Computed values

MgSb₅ (P-3m1, #164) / r²SCAN+rVV10 / density: 5.86 g/cm³ / cohesive energy: 2.74 eV/atom / states at Fermi level: 0.146 per eV per atom
Sc₃InSe₄ (Cmmm, #65) / r²SCAN+rVV10 / calculated band gap: 0.00 eV
Sc₂Ag₃Sb₃ (R-3m, #166) / r²SCAN+rVV10 / formation energy: -0.46 eV/atom
FeMoO₄ (P2₁2₁2, #18) / r²SCAN+U / density: 5.53 g/cm³ / energy above competing phases: 35 meV/atom / states at Fermi level: 0.02 per eV per atom [experiment: FeMoO4 (β (MnMoO4 type, monoclinic), C2/m): density = 4.368 g/cm³ (X-ray density)]
NaAgSe (P4/nmm, #129) / HSE / calculated band gap: 0.94 eV
Cs₂NiMnO₄ (P2, #3) / r²SCAN+U / formation energy: -1.49 eV/atom
Cr₃SiTe₃ (R-3m, #166) / r²SCAN, by a search for non-collinear orders / net moment with spins free to turn: 0.00 μB per formula unit
Cs2V2Te2S (Cmmm), (010) surface / r²SCAN+rVV10 / ionization potential: 1.09 eV
LaFeGa5Ge (P4mm) / r²SCAN / volume: 18.7 Å³/atom
SrGeO₂ (Pnma, #62) / r²SCAN / magnetic moment: 0.00 μB/atom
Sr3La2As4 (P41212) / r²SCAN / formation energy: -1.53 eV/atom
ThZr₃Pt₄ (Cm, #8) / r²SCAN / bulk modulus: 159 GPa